{"compound": "H2O(ads) → OH(ads) + H(ads) on the Ir(100) surface", "method": "r²SCAN+rVV10//rev-vdW-DF2", "remark": "not checked against measurements", "reaction energy relative to isolated adsorbed species, without coadsorbate interactions [eV]": -0.57}
{"compound": "the reaction Al(N(CH3)2)(Me-amd)* → Al(Me-amd)* + N(CH3)2* on Al/Cu-terminated η2-CuAl(001) (axes b < c < a)", "system": "Me-amd: N,N'-dimethylacetamidinate", "method": "optB88-vdW//rev-vdW-DF2", "remark": "this method puts whole depositions too far uphill", "reaction energy relative to isolated adsorbed species, without coadsorbate interactions [eV]": 0.37}
{"compound": "bare cubic TaN(100), distorted", "system": "reaction Hf(NMe2)3* → Hf(NMe2)2* + NMe2* (further dissociation; following Hf(NMe2)4 → Hf(NMe2)3* + NMe2*; the grafted Hf is bonded to one N of the surface), surface supercell of 1.54 nm²", "method": "r²SCAN+rVV10", "remark": "not checked against measurements; its electronic state is in doubt; the ideal slab's distortion is peculiar to this cell", "E_rxn [eV]": 1.06, "reaction energy to the product, at the best site found [eV]": 0.76}
{"compound": "RuHCl(CO)3* + H* → RuCl(CO)3* + H2* step on the (110) surface of RuAl with mixed Al/Ru termination", "method": "r²SCAN+rVV10//rev-vdW-DF2", "remark": "this method puts whole depositions too far uphill; the slab's lower magnetic state isn't used", "reaction energy relative to isolated adsorbed species, without coadsorbate interactions [eV]": 0.03}